bare Mo(110), reaction thiophene → C4H4S* (with its ring open), 1.12 nm² cell by r²SCAN+rVV10 (remark: the saddle may be that of another motion) => Bader charge of the reacting Mo atom at the transition state 0.28 e, Bader charge of the reacting S atom at the transition state -0.11 e, Bader charge of the reacting C atom at the transition state -0.35 e
bare (110) face of tungsten, reaction MoO2Cl2 → MoO2Cl* + Cl* at a full inhibitor layer of (dimethylamino)trimethylsilane (bound by SiMe3(NMe2) → SiC5H14N* + ½ H2; 2.0 per nm²), supercell area of 1.48 nm² by r²SCAN+rVV10 => Bader charge of the reacting Mo atom at the transition state 1.04 e, Bader charge of the reacting Cl atom at the transition state -0.65 e